GGA-PBE run on tetragonal HfSiC2 (No. 115) finished: G_H = 43.16 GPa, Young's modulus E in the Hill approximation = 119.2 GPa, C11 = 308.6 GPa, C12 = 60.20 GPa, C13 = 123.7 GPa, C33 = 272.3 GPa